B2GP-PLYP-D3(BJ)//ωB97X-D3(BJ) predicts that the gas-phase dissociation GaMe2(SiCl3) → GaMe(SiCl3) + CH3 (remark: not checked against measurements) has a bond dissociation energy D_0 of 3.11 eV.
ωB97M-V//ωB97X-D3(BJ) gives the dissociation of WI6 into WI5 and I in the gas phase (remark: not checked against measurements; far from the other functionals; the neutral has a lower form) a bond dissociation energy D_0 of 0.19 eV.
r2SCAN-D4//ωB97X-D3(BJ) gives the gas-phase dissociation SeCl(OMe) → SeCl + OCH3 (remark: not checked against measurements) a bond dissociation energy D_0 of 2.17 eV.
r2SCAN-D4//ωB97X-D3(BJ) predicts that the dissociation of RuH2F into RuH2 and F in the gas phase (remark: not checked against measurements; a species has a lower, rearranged form) has a bond dissociation energy D_0 of 4.35 eV.
PBE0-D3(BJ)//ωB97X-D3(BJ) gives the dissociation of CF3CHFCF3 into CF3CHCF3 and F in the gas phase (parent molecule: 1,1,1,2,3,3,3-heptafluoropropane) (remark: not checked against measurements) a bond dissociation energy D_0 of 4.49 eV.
PBE0-D3(BJ)//ωB97X-D3(BJ) gives the dissociation of gaseous Te(SiH3)2 into Te(SiH3) and SiH3 (remark: not checked against measurements) a bond dissociation energy D_0 of 2.67 eV.
B2GP-PLYP-D3(BJ)//ωB97X-D3(BJ) predicts that the gas-phase dissociation MgEtCl → MgEt + Cl (remark: not checked against measurements) has a bond dissociation energy D_0 of 4.81 eV.
ωB97M-V//ωB97X-D3(BJ) predicts that the dissociation of gaseous WCl3(OH) into WCl3 and OH (remark: not checked against measurements) has a bond dissociation energy D_0 of 4.16 eV.
ωB97M-V//ωB97X-D3(BJ) predicts that the gas-phase dissociation BMe(NH3) → BMe + NH3 (remark: not checked against measurements) has a bond dissociation energy D_0 of 0.30 eV.
r2SCAN-D4//ωB97X-D3(BJ) gives the unimolecular gas-phase decomposition of La(OH) to La + OH (remark: not checked against measurements; an atom's spin-orbit lowering may be too small) a bond dissociation energy D_0 of 5.20 eV.
CCSD(T)//ωB97X-D3(BJ) predicts that the gas-phase dissociation AcOMe → CH3OC(O)CH2 + H (parent molecule: methyl acetate) (remark: not checked against measurements) has a bond dissociation energy D_0 of 4.20 eV.
CCSD(T)//ωB97X-D3(BJ) predicts that the dissociation of gaseous SeBr(NH2) into SeBr and NH2 (remark: not checked against measurements) has a bond dissociation energy D_0 of 2.51 eV.